DFT results

When a surface Hf atom (bonded to 7 O; 2.5 Å below the adsorbate-free surface's top heavy atom) beside intact adsorbed ZrCp(NMe2)3 on amorphous HfO₂ with a surface OH density of 6.7 nm⁻² (areal coverage of 0.84 per square nanometer) is calculated with r²SCAN on r²SCAN+rVV10 geometries (remark: one small patch, and a learned potential made the glass; a bond of the surface opens), the Bader atomic charge q(Hf) in the electronic ground state is 2.65 e and the Bader charge on core-ionised Hf, counting the hole's positive charge is 2.80 e.